| Crystal | System | Theory | Remark | Result |
|---|---|---|---|---|
| freestanding Hf0.5Zr0.5O2 membrane with (011) faces and 8 cation layers, derived from the polar oIII polymorph (Pca2_1) | polar axis c, Hf and Zr in alternate planes, at +1.5% biaxial strain, bare, faces named by its polarization as cut | PBEsol on r²SCAN+rVV10 geometries | not checked against measurements; the film left that phase as it relaxed, and what it became depends on the search | (E_slab − N·E_bulk)/(2A), with E_bulk at the same strain as the slab 1.290 J m-2; energy relative to the unstrained bulk monoclinic (P21/c) phase 462.9 meV per cation; E_vac at the face with positive polarisation charge referenced to E_vac at the face with negative polarisation charge 0.01 eV |
| free-standing (112) slab of tetragonal (P42/nmc) ZrO2 with 8 cation layers | 3.6 × 3.6 × 5.2 Å cell setting, bare surfaces, lateral lattice parameters relaxed, areas from the unrelaxed slab | LDA on r²SCAN+rVV10 geometries | not checked against measurements; the film left that phase as it relaxed, and what it became depends on the search | slab energy in excess of the bulk crystal divided by the total area of both surfaces 1.398 J m-2; energy with respect to the bulk monoclinic (P21/c) phase 458.2 meV per cation; absolute value of the vacuum-level discontinuity across the film 0.00 eV |
| freestanding HfO2 membrane with (101) faces and 16 cation layers, derived from the polar oIII polymorph (Pca2_1) | c as the polar axis, unpassivated, surface polarity assigned as cleaved | r²SCAN on r²SCAN+rVV10 geometries | not checked against measurements; the film left that phase as it relaxed, and what it became depends on the search; the phase may yet survive in DFT; a lower form may have been missed | slab energy in excess of the bulk crystal divided by the total area of both surfaces 2.158 J m-2; energy with respect to the bulk monoclinic (P21/c) phase 368.1 meV per cation; E_vac at the face with positive polarisation charge referenced to E_vac at the face with negative polarisation charge -0.30 eV |
| a free-standing (010) film of 2 cation layers cut from brookite (Pbca) TiO2 | indexed on a 9.2 × 5.4 × 5.1 Å cell, bare | PBEsol on r²SCAN+rVV10 geometries | not checked against measurements; the film left that phase as it relaxed, and what it became depends on the search | slab energy in excess of the bulk crystal divided by the total area of both surfaces 0.785 J m-2; absolute value of the vacuum-level discontinuity across the film 0.00 eV |